Calculated properties

| compound | symmetry | case | method | remark | result |
|---|---|---|---|---|---|
| NiPdV4 | No. 65 | -3% equibiaxial strain in (001) | r2SCAN+rVV10 | - | volume 12.7 Å³/atom |
| AlBaPd2 | No. 59 | - | GGA-PBEsol | without LO-TO splitting | top optical phonon 317 cm-1 |
| BeMg4SSe4 | R3m | - | r2SCAN meta-GGA | - | mean electron mass 0.23 m_e |
| NbPt2W | No. 47 | - | SevenNet-0 (machine-learned potential) | - | shear modulus (Hill average) 41.80 GPa; Young's modulus (Hill average) 118.9 GPa; Poisson's ratio (Hill average) 0.422; longitudinal speed of sound in a polycrystal 4.217 km/s; transverse speed of sound in a polycrystal 1.550 km/s; elastic Debye temperature 208.3 K |